{"compound": "CoO(tmeda) adsorbed on Co(0001)", "system": "tmeda: tetramethylethylenediamine", "method": "rev-vdW-DF2", "d_min(Co_ads-Co_surf) [Å]": 2.28, "minimum adsorbate–surface O–Co distance [Å]": 1.93, "length of the longest Co-N bond within the adsorbed species [Å]": 2.18, "d(C–N) in the adsorbate [Å]": 1.48, "r(C–C) within the adsorbate [Å]": 1.51, "d(Co–O) in the adsorbate [Å]": 2.00}
{"compound": "CoCp adsorbed on Al/Co-terminated CoAl(110)", "method": "rev-vdW-DF2", "d_min(Co_ads-Co_surf) [Å]": 2.27, "minimum adsorbate–surface Co–Al distance [Å]": 2.55, "d(Co–C) in the adsorbate [Å]": 2.11, "r(C–C) within the adsorbate [Å]": 1.43}